Simulation summary

DD-RSH-CAM gives a Pd_Pb center in ordered PbZr0.5Ti0.5O3 (R3m) (3a site, CN = 9 (O), d_avg = 2.77 Å) a dNN(Pd–O) at q = +2 of 1.98 Å, an off-center distance of the Pd dopant, charge state +2 of 1.96 Å, a dNN(Pd–O) at q = +1 of 1.99 Å, an off-center distance of the Pd dopant, charge state +1 of 1.70 Å, a dNN(Pd–O) at q = 0 of 2.01 Å and an off-center distance of the Pd dopant, charge state 0 of 1.49 Å.
r2SCAN predicts that a Pd_Mg center in rock-salt MgO (total magnetic moment 1 μB for q = -1 and 0 μB for q = -2) (remark: such energies were too low in their lab check) has a vertical optical ionization energy, electron to the conduction band, initial charge state -2 of 2.11 eV and a vertical emission energy for radiative hole capture at charge state -2 of 3.58 eV.